Compound & Functional & Shortest nearest-neighbour distance across the interface [Å] & Interfacial dipole [eV] \\
\hline
monoclinic copper germanium sulfide (010) with a tetragonal titanium trialuminide (001) overlayer, fit 2 & r²SCAN+rVV10 & 2.35 & -0.464 \\
perovskite calcium stannate (010) with a fcc palladium(100) overlayer & r²SCAN+rVV10 & 2.08 & 0.154 \\
I4/mcm Cr5B3(112) on Pnnm Bi2O2S(011), fit 2 & r²SCAN+rVV10 & 1.85 & 1.01 \\
orthorhombic GaO$_{2}$H(100) with a fcc platinum(111) overlayer & r²SCAN+rVV10 & 2.37 & 0.983 \\
tetragonal germanium dioxide (100) with a fcc platinum(111) overlayer & r²SCAN+rVV10 & 2.12 & -0.740 \\
Fm-3m Pt(110) on C2/c CaGa4O7(110) & r²SCAN+rVV10 & 2.04 & 0.766 \\
tetragonal bismuth oxyiodide (001) with a δ-Ni$_{2}$Si(100) overlayer & r²SCAN+rVV10 & 2.48 & 0.171 \\
Fm-3m Al(110) on P-1 Fe3Al2Si3(001) & r²SCAN+rVV10 & 2.34 & -0.261 \\